Simulation summary

crystal  symmetry  case  functional  result
vacancy-ordered double perovskite rubidium hexachlorotitanate  Fm$\bar{3}$m  -  GGA-PBEsol  minimum optical phonon frequency ω$_{min}$ at the Γ point (imaginary modes negative) 37.51 cm-1; one-third of the trace of the high-frequency dielectric tensor 3.417; mean long-wavelength refractive index 1.849; optical anisotropy Δn (n$_{e}$ − n$_{o}$) 0.000
Fe$_{6}$SnSi (iron tin silicide)  P4/mmm  -  PET-OMat-S (machine-learned potential)  minimum optical phonon frequency ω$_{min}$ at the Γ point (imaginary modes negative) 104.0 cm-1
TlGa2AlAs4  I-42m  -  r²SCAN  minimum optical phonon frequency ω$_{min}$ at the Γ point (imaginary modes negative) 57.61 cm-1
Sr$_{2}$ZnO$_{2}$Br$_{2}$  C2/m  +1% biaxial strain in the (100) plane  r²SCAN  minimum optical phonon frequency ω$_{min}$ at the Γ point (imaginary modes negative) 59.06 cm-1; one-third of the trace of the high-frequency dielectric tensor 3.474; mean long-wavelength refractive index 1.864
Zn-Ga compound ZnGa$_{3}$  P$\bar{6}$m2  on the lattice of ZnAl3  HSE06  minimum optical phonon frequency ω$_{min}$ at the Γ point (imaginary modes negative) -32.27 cm-1
Mg$_{2}$BiSbO$_{6}$  R$\bar{3}$  -  HISS  minimum optical phonon frequency ω$_{min}$ at the Γ point (imaginary modes negative) 106.0 cm-1
Cs$_{2}$SnCl$_{2}$I$_{2}$  I4/mmm  +1.6% biaxial strain in the (100) plane, other dimensions held  HISS+SOC  minimum optical phonon frequency ω$_{min}$ at the Γ point (imaginary modes negative) -114.4 cm-1
3R-molybdenum disulfide  -  -  rVV10  minimum optical phonon frequency ω$_{min}$ at the Γ point (imaginary modes negative) 269.8 cm-1
La$_{3}$Te$_{2}$S  P$\bar{3}$m1  -  GGA-PBEsol  minimum optical phonon frequency ω$_{min}$ at the Γ point (imaginary modes negative) 79.82 cm-1; phonon-limited basal-plane resistivity at room temperature 36.87 μΩ·cm; c-axis electron-phonon resistivity at room temperature 30.68 μΩ·cm; electron-phonon coupling constant λ 0.371; electron mean free path (EMFP) at room temperature 5.413 nm
Ru3CdSiGe  I4/mmm  on the lattice of Ru3ZnSiGe  r²SCAN  minimum optical phonon frequency ω$_{min}$ at the Γ point (imaginary modes negative) -29.87 cm-1
tetragonal CdSO4  I-4  -  GGA-PBEsol  minimum optical phonon frequency ω$_{min}$ at the Γ point (imaginary modes negative) 69.55 cm-1
ilmenite-type zinc metastannate  -  -  GGA-PBEsol  minimum optical phonon frequency ω$_{min}$ at the Γ point (imaginary modes negative) 113.1 cm-1; one-third of the trace of the high-frequency dielectric tensor 4.854; mean long-wavelength refractive index 2.203; optical anisotropy Δn (n$_{e}$ − n$_{o}$) -0.072
Ti$_{2}$Pt$_{2}$Cu$_{2}$InAl  P$\bar{4}$m2  -  MACE-MPA-0 (machine-learned potential)  minimum optical phonon frequency ω$_{min}$ at the Γ point (imaginary modes negative) 33.62 cm-1
Cu$_{6}$SnWSe$_{4}$S$_{4}$  Imm2  +2.4% biaxial strain in the (010) plane, other dimensions held  PET-OMat-S (machine-learned potential)  minimum optical phonon frequency ω$_{min}$ at the Γ point (imaginary modes negative) 50.61 cm-1
Cd$_{4}$Cu$_{4}$As$_{3}$P  I4mm  -  PET-OMAD-S (machine-learned potential)  minimum optical phonon frequency ω$_{min}$ at the Γ point (imaginary modes negative) 13.83 cm-1
Mg2Cd4SeTe5  P3m1  -  PET-OMat-S (machine-learned potential)  minimum optical phonon frequency ω$_{min}$ at the Γ point (imaginary modes negative) 18.06 cm-1; mean phonon thermal conductivity κ$_{ph}$ at a temperature of 300 K 3.761 W m⁻¹ K⁻¹; lattice contribution to the thermal conductivity normal to the c axis at room temperature 3.985 W m⁻¹ K⁻¹; κ$_{L}$ along the c axis at room temperature 3.314 W m⁻¹ K⁻¹; lattice thermal conductivity (κ$_{xx}$ + κ$_{yy}$ + κ$_{zz}$)/3 at room temperature with one isotope per element 3.825 W m⁻¹ K⁻¹